Simulation summary

a free-standing (100) film of 6 cation layers cut from polar orthorhombic (Pca21) HfO2, polar axis c, 1×2 cell, bare, doped with 1 Zr for Hf per 51 Å² cell, dopants in the middle layers by r2SCAN on r2SCAN+rVV10 geometries (remark: not checked against measurements) => solution energy (taking up monoclinic ZrO2 and giving off monoclinic HfO2) -0.022 eV per Zr, absolute difference in vacuum-level step between the doped and undoped films 0.03 eV